r²SCAN gives Mn₅Nb₂Ti₃ [#166] a maximum atomic magnetic moment μ_max of 2.85 μ_B, a magnetization of 0.26 T and an unsigned degree of spin polarisation at EF of 8 %.
r2SCAN+U gives MoIrO₆ [#201] a maximum atomic magnetic moment μ_max of 0.55 μ_B, a magnetization of 0.00 T, an unsigned degree of spin polarisation at EF of 0.00 % and a min(E_non-FM) − EFM of -65 meV per magnetic atom.